First-principles data

| crystal | case | functional | remark | result |
|---|---|---|---|---|
| the gas-phase reaction BH2(tBu) → BH2 + tBu | - | PBE0-D3(BJ) | not checked against measurements | bond dissociation enthalpy at 298 K 383.6 kJ/mol; reaction entropy at 298 K and 1 bar 173 J/(mol K) |
| gas-phase reaction TaCl4(OiPr) → TaCl3(OiPr) + Cl | - | ωB97M(2)//PBE0-D3(BJ) | - | bond dissociation enthalpy at 298 K 381.9 kJ/mol |
| gas-phase reaction PCl5 → PCl4 + Cl | - | PBE0-D3(BJ) | - | bond dissociation enthalpy at 298 K 226.0 kJ/mol; reaction entropy at 298 K and 1 bar 163 J/(mol K) |
| gas-phase reaction TiMe(NMe2)3 → Ti(NMe2)3 + Me | - | PBE0-D3(BJ) | - | bond dissociation enthalpy at 298 K 262.9 kJ/mol; reaction entropy at 298 K and 1 bar 157 J/(mol K) |
| gas-phase reaction B(NCO)3 → B(NCO)2 + NCO | - | ωB97M-V//PBE0-D3(BJ) | not checked against measurements | bond dissociation enthalpy at 298 K 553.6 kJ/mol; Gibbs energy of reaction at 298 K and 1 bar 502 kJ/mol; Gibbs energy of reaction at 500 K and 1 bar 464 kJ/mol; Gibbs energy of reaction at 700 K and 1 bar 427 kJ/mol |
| the gas-phase reaction Pt(CO)3(PMe3) → Pt(CO)2(PMe3) + CO | - | CCSD(T)//PBE0-D3(BJ) | not checked against measurements | bond dissociation enthalpy at 298 K 57.9 kJ/mol |
| the gas-phase reaction Sn(CF3)Cl3 → Sn(CF3)Cl2 + Cl | - | r2SCAN-D4//PBE0-D3(BJ) | - | bond dissociation enthalpy at 298 K 345.1 kJ/mol |
| the gas-phase reaction GaMe2Br → GaMe2 + Br | - | ωB97M(2)//PBE0-D3(BJ) | not checked against measurements | bond dissociation enthalpy at 298 K 402.5 kJ/mol |
| gas-phase reaction CoEt(CO)4 → Co(CO)4 + Et | - | CCSD(T)//PBE0-D3(BJ) | a large T1 diagnostic | bond dissociation enthalpy at 298 K 180.7 kJ/mol |
| gas-phase reaction PMe2(OEt) → PMe2 + OEt | - | ωB97M-V//PBE0-D3(BJ) | not checked against measurements | bond dissociation enthalpy at 298 K 353.3 kJ/mol; Gibbs energy of reaction at 298 K and 1 bar 297 kJ/mol; Gibbs energy of reaction at 500 K and 1 bar 257 kJ/mol; Gibbs energy of reaction at 700 K and 1 bar 218 kJ/mol |
| gas-phase reaction Si2Cl6 → Si(SiCl3)Cl2 + Cl | - | r2SCAN-D4//PBE0-D3(BJ) | - | bond dissociation enthalpy at 298 K 436.2 kJ/mol |
| gas-phase reaction RhF → Rh + F | - | PBE0-D3(BJ) | not checked against measurements; spin-orbit coupling is treated only roughly; a ground state's spin is unsure | bond dissociation enthalpy at 298 K 405.8 kJ/mol; reaction entropy at 298 K and 1 bar 100 J/(mol K) |
| the gas-phase reaction HfEt3 → HfEt2 + Et | - | ωB97M-V//PBE0-D3(BJ) | not checked against measurements | bond dissociation enthalpy at 298 K 269.9 kJ/mol; Gibbs energy of reaction at 298 K and 1 bar 218 kJ/mol; Gibbs energy of reaction at 500 K and 1 bar 180 kJ/mol; Gibbs energy of reaction at 700 K and 1 bar 143 kJ/mol |
| the gas-phase reaction InBr3(C2H4) → InBr3 + C2H4 | - | PBE0-D3(BJ) | this method missed its lab check | bond dissociation enthalpy at 298 K 48.2 kJ/mol; reaction entropy at 298 K and 1 bar 127 J/(mol K) |
| the gas-phase reaction Y(NH2)3 → Y(NH2)2 + NH2 | - | ωB97M-V//PBE0-D3(BJ) | not checked against measurements | bond dissociation enthalpy at 298 K 414.5 kJ/mol; Gibbs energy of reaction at 298 K and 1 bar 366 kJ/mol; Gibbs energy of reaction at 500 K and 1 bar 332 kJ/mol; Gibbs energy of reaction at 700 K and 1 bar 299 kJ/mol |
| gas-phase reaction CrO2(OEt)2 → CrO2(OEt) + OEt | - | ωB97M(2)//PBE0-D3(BJ) | not checked against measurements | bond dissociation enthalpy at 298 K 349.8 kJ/mol |
| the gas-phase reaction AlMe(NH2)2 → AlMe(NH2) + NH2 | - | ωB97M(2)//PBE0-D3(BJ) | not checked against measurements | bond dissociation enthalpy at 298 K 454.4 kJ/mol |
| gas-phase reaction TaCl4(NMe2) → TaCl4 + NMe2 | - | CCSD(T)//PBE0-D3(BJ) | not checked against measurements | bond dissociation enthalpy at 298 K 317.3 kJ/mol |
| gas-phase reaction NbCl4Br → NbCl4 + Br | - | ωB97M-V//PBE0-D3(BJ) | not checked against measurements | bond dissociation enthalpy at 298 K 190.7 kJ/mol; Gibbs energy of reaction at 298 K and 1 bar 149 kJ/mol; Gibbs energy of reaction at 500 K and 1 bar 121 kJ/mol; Gibbs energy of reaction at 700 K and 1 bar 93 kJ/mol |
| gas-phase reaction SiF3(NEt2) → SiF3 + NEt2 | - | ωB97M(2)//PBE0-D3(BJ) | not checked against measurements | bond dissociation enthalpy at 298 K 441.3 kJ/mol |
| gas-phase reaction Sn(OtBu)2 → Sn(OtBu) + OtBu | - | ωB97M-V//PBE0-D3(BJ) | not checked against measurements | bond dissociation enthalpy at 298 K 344.4 kJ/mol; Gibbs energy of reaction at 298 K and 1 bar 289 kJ/mol; Gibbs energy of reaction at 500 K and 1 bar 248 kJ/mol; Gibbs energy of reaction at 700 K and 1 bar 207 kJ/mol |
| gas-phase reaction Zr(SiH3)(OMe)3 → Zr(OMe)3 + SiH3 | - | ωB97M(2)//PBE0-D3(BJ) | not checked against measurements | bond dissociation enthalpy at 298 K 257.5 kJ/mol |
| the gas-phase reaction Ge(allyl)2 → Ge(allyl) + allyl | - | r2SCAN-D4//PBE0-D3(BJ) | not checked against measurements | bond dissociation enthalpy at 298 K 176.3 kJ/mol |
| gas-phase reaction Fe(vtms)(CO)4 → Fe(vtms)(CO)3 + CO | vtms: vinyltrimethylsilane | ωB97M-V//PBE0-D3(BJ) | this method missed its lab check; a ground state's spin is unsure | bond dissociation enthalpy at 298 K 113.0 kJ/mol; Gibbs energy of reaction at 298 K and 1 bar 68 kJ/mol; Gibbs energy of reaction at 500 K and 1 bar 37 kJ/mol; Gibbs energy of reaction at 700 K and 1 bar 6 kJ/mol |
| gas-phase reaction PMe2(OSiMe3) → PMe2 + OSiMe3 | - | ωB97M-V//PBE0-D3(BJ) | not checked against measurements | bond dissociation enthalpy at 298 K 421.2 kJ/mol; Gibbs energy of reaction at 298 K and 1 bar 366 kJ/mol; Gibbs energy of reaction at 500 K and 1 bar 326 kJ/mol; Gibbs energy of reaction at 700 K and 1 bar 287 kJ/mol |
| the gas-phase reaction Li(nacnac) → Li + nacnac | nacnac: N,N'-dimethyl-2,4-pentanediiminato | PBE0-D3(BJ) | not checked against measurements | bond dissociation enthalpy at 298 K 381.2 kJ/mol; reaction entropy at 298 K and 1 bar 150 J/(mol K) |
| the gas-phase reaction Bi(tBu)3 → Bi(tBu)2 + tBu | - | r2SCAN-D4//PBE0-D3(BJ) | not checked against measurements | bond dissociation enthalpy at 298 K 139.7 kJ/mol |
| the gas-phase reaction Hf(NMe2)3(NEt2) → Hf(NMe2)3 + NEt2 | - | r2SCAN-D4//PBE0-D3(BJ) | not checked against measurements | bond dissociation enthalpy at 298 K 361.4 kJ/mol |
| gas-phase reaction Ga(triaz)3 → Ga(triaz)2 + triaz | triaz: 1,3-diisopropyltriazenido | PBE0-D3(BJ) | not checked against measurements | bond dissociation enthalpy at 298 K 340.0 kJ/mol; reaction entropy at 298 K and 1 bar 246 J/(mol K) |
| the gas-phase reaction Ir(C5Me5)(cod) → Ir(C5Me5) + cod | cod: 1,5-cyclooctadiene | ωB97M-V//PBE0-D3(BJ) | not checked against measurements | bond dissociation enthalpy at 298 K 492.4 kJ/mol; Gibbs energy of reaction at 298 K and 1 bar 421 kJ/mol; Gibbs energy of reaction at 500 K and 1 bar 372 kJ/mol; Gibbs energy of reaction at 700 K and 1 bar 324 kJ/mol |
| the gas-phase reaction TiF2(OH)2 → TiF2(OH) + OH | - | CCSD(T)//PBE0-D3(BJ) | not checked against measurements | bond dissociation enthalpy at 298 K 442.8 kJ/mol |
| the gas-phase reaction AlF2 → AlF + F | - | PBE0-D3(BJ) | not checked against measurements | bond dissociation enthalpy at 298 K 437.4 kJ/mol; reaction entropy at 298 K and 1 bar 108 J/(mol K) |